HSE06 gives a substitutional carbon defect (C_O) near the interface of bixbyite In₂O₃(001) capped with amorphous Al₂O₃ (0.4 Å from interface 1 on the amorphous Al₂O₃ side) (remark: one site in one model; shallow levels aren't counted; the defect moves or rebonds away from this site; includes a wider rearrangement of the stack) a stable charge state with the Fermi level at the valence band maximum of bixbyite In₂O₃ of 6 e and a thermodynamically stable charge state q at EF = Ec of bixbyite In₂O₃ of 4 e.